| Crystal | Space group | Case | Theory | Remark | Result |
|---|---|---|---|---|---|
| I abstraction from adsorbed SiIN(C(CH3)(NCH3))(CH3), giving SiN(C(CH3)(NCH3))(CH3)* and I*, on Ni/Si-terminated NiSi(010) (axes b < a < c) | - | - | rev-vdW-DF2 | - | Si-I bond length in the transition state (breaking bond) 2.72 Å; imaginary frequency of the transition state (magnitude, rigid slab) 17 cm⁻¹; net adsorbate charge at the transition state from Bader analysis -1.20 e; ZPE correction to the forward barrier 0.00 eV |
| hydroxylated α-Al2O3(0001), with 15.3 bridging OH per nm² | - | band of the O-H stretch of hydrogen-bonded OH bonded to two Al (the lower in wavenumber of 2 such; one mode per cell) at the reacting site before the step O-SiMe3* + AlMe3 → O-AlMe2* + SiMe4 (earlier: SiMe3(NMe2) binds at O-H and loses NMe2 as HNMe2), 1.4 nm² cell | rev-vdW-DF2 | - | average bond length for the stretching mode 0.985 Å |
| TiN | Fm-3m | A step (close-packed, with a square microfacet) on the Ti-ended (111) surface, unreconstructed, one layer high, from the vicinal (335) surface with terraces 9.5 Å wide, second lowest-energy edge termination in PBEsol at midway chemical potentials, whose least coordinated atom is Ti with 3 neighbours, with 0.33 more N atoms per period than the crystal and its terraces would have | LDA on rescaled PBEsol geometries | the same calculation in r2SCAN+rVV10 missed its lab check; the unreconstructed terrace may be unstable against steps | step energy per repeat unit at the midpoint of the pure-element chemical potential limits -411 meV; formation energy per unit length of step edge (chemical potentials centered between the pure-element bounds) -138.9 meV/Å; step formation energy per period in the Ti-rich limit (μ_Ti of pure Ti) 315 meV; step formation energy per period in the N-rich limit (μ_N of pure N) -1137 meV |
| Ge(100)-2×1 with both atoms of every dimer capped by a single H | - | reaction Ge-H* + ZrCp(NMe2)3 → Ge-NMe2* + ZrH(C5H5)(NMe2)2 (ligand's swap with surface hydrogen), 1.28 nm² slab cell | transition-state theory on r2SCAN+rVV10 | not checked against measurements; a lower path may exist; the products lie above the transition state | log10 k_ads→TS (k in s⁻¹) at 100 °C -1.0; log10 k_ads→TS (k in s⁻¹) at 200 °C 1.7; log10 k_ads→TS (k in s⁻¹) at 300 °C 3.4; log10 k_ads→TS (k in s⁻¹) at 400 °C 4.7 |
| In-Ga-Zn oxide (amorphous, 1:4:1 metal atomic ratio) | - | O atom (of a hydroxyl; neighbours Ga at 1.87 Å (which has 5 O), Ga at 1.98 Å (5 O); H at 0.964 Å; 0.96 Å from the defect) at interstitial H (charge +1; as a hydroxyl; nearest metals Ga at 2.5 Å, Ga at 2.5 Å, Ga at 2.8 Å, Ga at 2.8 Å and In at 3.0 Å) | r2SCAN with half a core hole | such values missed their lab check; a learned potential made the glass | O K-edge absorption onset shift relative to the same atom without the defect 2.60 eV; defect-induced shift of the same atom's O K-edge absorption centroid 1.23 eV |
| hydroxylated m-HfO2(-111) slab with 2.3 singly coordinated and 2.3 bridge-bonded OH groups per nm² of surface | - | Ga atom (in C2H6GaO; bonded to O and C, and to 2 O of the surface) of the adsorbed product of the step O-GaEt2* + H2O → O-GaEt(OH)* + C2H6 (earlier: GaEt3 binds at O-H and loses Et as C2H6), surface coverage 0.76 nm⁻² | HSE06 ΔSCF on r2SCAN+rVV10 geometries | not checked against measurements; the product may have lower forms | Ga 2p3/2 XPS binding-energy shift referenced to Ga bonded to 3 C in gaseous Ga(C2H5)3 0.02 eV |
| hexagonal gallium nitride | - | complex formed by a native N interstitial and a Mn-on-Ga substitution, ground-state structure at each charge state q | DFT-HSE06 | not checked against measurements | shift of the defect formation energy on -1.5% hydrostatic volume change, q = +1, Fermi level pinned at the valence band maximum 200 meV; shift of the defect formation energy on +1.5% hydrostatic volume change, q = +1, Fermi level pinned at the valence band maximum -194 meV; strain-induced shift in formation energy under -2% in-plane biaxial strain on (001), q = +1, EF = E_VBM 596 meV; strain-induced shift in formation energy under +2% in-plane biaxial strain on (001), q = +1, EF = E_VBM -475 meV; change in defect formation energy at -1% strain under uniaxial stress along [100] for charge state +1, most favorable orientation, Fermi level at the VBM 105 meV; change in defect formation energy at +1% strain under uniaxial stress along [100] for charge state +1, most favorable orientation, Fermi level at the VBM -103 meV |
| Ir(111), with a quarter layer of O in fcc hollows (2×2) | - | band of the C-H stretch of CH bonded to two C and Pt (3 modes per cell) at the reacting site after the step Pt(MeCp)Me3 → C9H15Pt* + H* (Pt(MeCp)Me3 dissociates at a C-H bond of the ring's methyl), 1.0 nm² cell | DFT-PBEsol | such values missed their lab check in r2SCAN+rVV10; the product may have lower forms | intensity-weighted band centre (harmonic) 3150 cm⁻¹ |
| cubic gallium arsenide | - | complex formed by an interstitial H atom and antisite Ga on the As sublattice, charge 0, spin 1/2, about Cs symmetry, nucleus: Ga with 1 H at 1.69 Å and 3 Ga at 2.37 to 2.57 Å, part of the defect and with the most spin | PBEsol on HSE06 geometries | the isotropic part lacks core polarization | isotropic hf interaction constant a of ⁶⁹Ga -11.4 MHz; axial hyperfine coupling constant b of ⁶⁹Ga (with A∥ = a + 2b) 56.8 MHz |
| 3C-silicon carbide | - | Cr-on-Si substitution, 3C polytype, charge +1, spin 1/2, about D2d symmetry, nucleus: Cr with 4 C at 1.89 to 1.90 Å, part of the defect and with the most spin | r2SCAN on HSE06 geometries | transition-metal guests' couplings missed their lab check; the orbital term is left out, and may be large; in a test radical the isotropic part was over 25% off the all-electron value | b(⁵³Cr) (hyperfine convention A∥ = a_iso + 2b) 19.0 MHz |
| Al(C2H5)3* → Al(C2H5)2* + C2H5* on iPr-amd-precovered (1.2 nm⁻²) Al/Ni-terminated NiAl(110) | - | 1.64 nm² cell, iPr-amd: N,N'-diisopropylacetamidinate | rev-vdW-DF2 | this method missed its lab check on clean surfaces' barriers; the layer rearranges into a higher form than its reference, and a lower one may exist; an earlier saddle may be higher | activation energy from the adsorbed reactant 0.37 eV |
| the aqueous cleavage of the Si-O bond of Si(CH3)2-O in the ring Si(CH3)2O(SiH2O)3 (a cluster model of a low-k organosilicate) by OH⁻ | - | 3 further explicit waters, etchant at 1 mol/L, associative path | r2SCAN-D4/SMD//B3LYP-D4 | this method missed its lab check | complexation free energy at 25 °C (reactant complex minus separated reactants) 33.7 kJ mol⁻¹; ΔG_TS1 relative to the sum of the isolated reactants (Si–O bond making, T = 25 °C) 65.5 kJ mol⁻¹; ΔG(INT) vs. separated reactants (adduct, 25 °C) 47.7 kJ mol⁻¹; G(TS2) − G(separated reactants) for the Si–O bond-breaking step at 25 °C 55.3 kJ mol⁻¹; free energy of the product complex with respect to the isolated reactants at 25 °C -11.8 kJ mol⁻¹ |
| wurtzite aluminum nitride | - | complex formed by a Hf-on-Al substitution and a Ge-on-Al substitution, charge +1, spin 1/2, about C1 symmetry, nucleus: N with 2 Al at 1.87 to 1.88 Å, 1 Ge at 1.94 Å and 1 Hf at 2.05 Å, 1.94 Å from the atom with the most spin | PBEsol on HSE06 geometries | this charge is never the stable one; the sign means little, as η is near 1 | CQ(¹⁴N) 1.71 MHz |
| low quartz (silica) | - | complex formed by a Si vacancy defect and a P-on-Si substitution, ground-state structure at each charge state q | DFT-HSE06 | depends on the cell's size; the supercell may bias an open shell's anisotropy; not checked against measurements | formation energy shift per percent of tensile biaxial (001) strain, q = +1, at EF = EV 19 meV/%; lowest slope of formation energy vs. tensile strain among defect orientations, uniaxial stress along [100], charge +1, Fermi level at the valence band maximum -57 meV/%; max. dE_f/dε over orientations (uniaxial stress ∥ [100], tensile ε > 0, q = +1, EF = E_VBM) 82 meV/% |
| amorphous ternary oxide containing indium and zinc in a mole ratio of 1 to 1 | - | Zn atom (bonded to 4 O; 3.62 Å from the defect) at interstitial H (charge -1; as H on metal; nearest metals In at 1.8 Å, In at 1.9 Å, Zn at 2.9 Å, Zn at 3.0 Å and Zn at 3.2 Å) | LAK on r2SCAN geometries | such values missed their lab check; a learned potential made the glass; usually not the lowest form at this charge | ⁶⁷Zn quadrupole coupling C_Q (eQV_zz/h) 19.8 MHz |
| dissociation of adsorbed SiH3CH3 into adsorbed SiH2CH3 and H on the Br-covered, Si-terminated TaSi2(10-12) surface (7.9 Br nm⁻²) | - | simulation cell of 1.53 nm² in the surface plane | RPBE//rev-vdW-DF2 | the surface itself rearranges; an adsorbed state may be short-lived; the layer has a lower arrangement that the search missed; the layer rearranges into a higher form than its reference, and a lower one may exist; may include a further rebuilding of the surface; only an estimate, as no saddle converged; the reactant is unbound in this method, so this means little | activation energy from the adsorbed reactant 1.97 eV |
| zinc-blende GaP | F-43m | Nb on Ga's site, in its lowest form at each charge | DFT-r2SCAN | not checked against measurements | diagonal component of the isotropic elastic dipole tensor, P11 = P22 = P33 (charge state 0, positive for lattice expansion) 4.3 eV |
| amorphous In-Ga-Zn oxide (In:Ga:Zn = 1:3:6) | - | Zn atom (bonded to 4 O; to 5 O without the defect; 3.28 Å from the defect) at interstitial H (charge -1; as H on metal; nearest metals Zn at 1.6 Å, Zn at 1.7 Å, Zn at 2.8 Å, Zn at 2.8 Å and Ga at 2.9 Å) | DFT-r2SCAN | not checked against measurements; a learned potential made the glass; usually not the lowest form at this charge; includes a lasting rearrangement of the glass; without the cell's charged background, about 0.2 eV higher per unit of positive charge; with the core hole its sign may differ | initial-state chemical shift of the Zn 1s binding energy from its mean in the defect-free film 0.12 eV; Zn 1s binding energy shift without final-state effects, relative to the same atom in the absence of the defect -0.08 eV |
| Ta(110) with 3.3 Br per nm² on its terrace | - | etch step *TaBr + *Br → TaBr2(g) (the Ta is an adatom, and takes Br from the terrace), 1.23 nm² cell | rev-vdW-DF2//r2SCAN+rVV10 | not checked against measurements; its electronic state is in doubt | reaction energy with the adsorbed products as the final state 0.35 eV; ΔE_rxn with the product adsorbed in its lowest-energy form found 0.00 eV |
| protolytic elimination of HF from Rh(NH2)2F4 + NH3 to form Rh(NH2)3F3 in the gas phase | - | - | PW6B95-D3(BJ)//ωB97X-D3(BJ) | the same calculation in ωB97M-V missed its lab check on activation energies | ΔH‡(298 K) from separated reactants on the quartet surface 23.6 kJ mol⁻¹ |
| cubic boron nitride | - | complex formed by a B vacancy defect and a Si-on-B substitution, charge 0, spin 1, about Cs symmetry, nucleus: B with 4 N at 1.53 to 1.58 Å, 1.53 Å from the atom with the most spin, mean of 2 alike | DFT-HSE06 | - | ¹¹B quadrupolar coupling constant CQ 0.32 MHz; quadrupole asymmetry parameter 0.80; N↑ − N↓ in the atom's Voronoi cell -0.006 electrons; l = 0 projected spin population in the atom's PAW sphere -0.004 electrons; p contribution to the site's PAW-sphere spin magnetisation -0.012 electrons |
| the reaction CH3NCH* → CH3N* + CH* on Al-terminated D023-ZrAl3(110) | - | - | harmonic transition-state theory on r2SCAN+rVV10//rev-vdW-DF2 | the same calculation in rev-vdW-DF2 missed its lab check on barriers | 200 °C forward rate constant, log10(k/s⁻¹) 3.6; 300 °C forward rate constant, log10(k/s⁻¹) 5.2; 400 °C forward rate constant, log10(k/s⁻¹) 6.3; log10(k_rev/s⁻¹) at 300 °C, per site at unit coverages -2.8 |
| reaction RhCp(CO)2* → Rh(CO)2* + (Cp)* on Rh(111) precovered with 5.7 CO per nm² | - | simulation cell of 1.57 nm² in the surface plane | optB88-vdW//rev-vdW-DF2 | the same calculation in rev-vdW-DF2 missed its lab check on clean surfaces' barriers; DFT didn't follow the whole path | activation energy from the adsorbed reactant 0.68 eV; Ea,app (from the gas-phase reactant) -2.79 eV |
| HfSiO4 (hafnium silicate) | I4_1/amd | Ni-on-Hf substitution, Q = -1, S = 3/2, point group ~Cs | DFT-HSE06 | - | integrated spin density summed over all Hf sites 0.00 electrons; integrated spin density summed over all Ni sites 2.19 electrons; integrated spin density summed over all O sites 0.79 electrons; integrated spin density summed over all Si sites 0.02 electrons |
| clean (110) surface of molybdenum | - | surface Mo atom (bonded to 10 Mo, and to Al of the adsorbate; level with the adsorbate-free surface's top heavy atom) beside intact adsorbed AlHMe2, surface coverage 0.89 nm⁻² | RPBE ΔSCF on r2SCAN+rVV10 geometries | its lab check passed, but had no case like this; partly dissociated, with a bond stretched by over 18%; at best metastable, as a reacted form is lower | Mo 3d5/2 core-level binding energy relative to EF (calibrated against one experimental peak) 227.60 eV; molybdenum 3d5/2 core-electron binding energy shift (ΔCEBE) from the same level in the substrate -0.30 eV |
| alpha-AlF3 | R-3c | Er on Al's site | DD-RSH-CAM | - | zero-phonon line (ZPL) for electron capture at q = +1 12.17 eV; lattice reorganization energy λ (e⁻ capture, initial q = +1) 2.83 eV; mean phonon energy of the q → q − 1 electron-capture transition with q = +1 58 meV; lower limit on the Huang–Rhys factor for electron capture by a center of charge +1 49.2; classical energy barrier to non-radiative electron capture by the defect in charge state +1 7.72 eV; emission maximum assuming radiative electron capture by a center of charge +1 9.34 eV |
| O vacancy with added H near the interface of SiO2 on Si0.75Ge0.25(001) strained to Si | - | at a depth of 1.8 Å in amorphous SiO2 from interface 1 | DFT-r2SCAN | one site in one model; its depth differs with its charge; not checked against measurements | binding energy with respect to atomic H (positive = exothermic binding), q = 0 → 0 1.75 eV; BE w.r.t. free H atom (positive = bound, midgap EF in Si0.75Ge0.25) 1.75 eV; H binding energy relative to the gas-phase atom (positive when bound, electron chemical potential at the Si0.75Ge0.25 CBM) 1.78 eV |
| dissociation of adsorbed PF into adsorbed F and P on Al/Ru-terminated RuAl(110) | - | - | rev-vdW-DF2 | - | F-P bond length in the transition state (breaking bond) 1.74 Å; imaginary frequency of the transition state (magnitude, rigid slab) 92 cm⁻¹; net adsorbate charge at the transition state from Bader analysis -0.46 e; ZPE correction to the forward barrier -0.01 eV |
| H_i at the SiO2/Al0.25Ga0.75N interface for both polarities of Al0.25Ga0.75N | - | 3.4 Å into the Al0.25Ga0.75N from interface 1, the metal face, (0001), of Al0.25Ga0.75N against SiO2, bonded to 1 N at charge +1, bonded to 2 Al + 1 Ga at charge -1 | DFT-HSE06 | one site in one model; a metastable level; the H stays a proton, with its electrons on the stack's own atoms; its depth differs with its charge; this method missed its lab check; includes rebonding | defect transition level above the valence band of Al0.25Ga0.75N for charge 0 → +1, without lattice relaxation after the transition 1.94 eV; E_rel (q: 0 → +1, after the vertical transition) 1.57 eV; total mass-weighted displacement, +1/0 11.0 amu^½ Å |
| Zn2SnO4 (P4122) with Ti on 6.25% of the Zn sites (1.5×10²¹ cm⁻³) | - | periodic array of neutral dopants, site beside 6 O, at the undoped r2SCAN lattice, site symmetry 2, no spin-orbit coupling | TASK on r2SCAN geometries | not checked against measurements | spectral weight retained by the unfolded band at EF 75 %; titanium admixture in the band at the Fermi energy 15 %; projected weight of the undoped band on the atom to be replaced, at the Fermi surface 0.9 % |
| gaseous SiCl2(OtBu) | - | name: (tert-butoxo)dichlorosilicon | G0W0@ωB97X-D3(BJ)//ωB97X-D3(BJ) | not checked against measurements | electron binding energy of occupied level 25, numbered downward from the highest with degenerate levels taken together 25.5 eV; electron binding energy of occupied level 26, numbered downward from the highest with degenerate levels taken together 25.8 eV; electron binding energy of occupied level 27, numbered downward from the highest with degenerate levels taken together 31.5 eV |
| H-covered Si(001)-2×1 with unrebonded SB steps | - | reaction Si3H8(g) + H* → SiH3* + Si2H6(g) (exchange with a surface group; the molecule's Si atom gives one of its own H atoms to the leaving group, and takes the surface's) at a surface Si atom at a step's edge, 4.73 nm² cell | ωB97M-V//r2SCAN+rVV10 with a CCSD(T) cluster correction | not checked against measurements | forward activation energy, maximum minimum-to-transition-state rise 1.81 eV; E_rev‡, largest minimum-to-saddle rise 1.81 eV |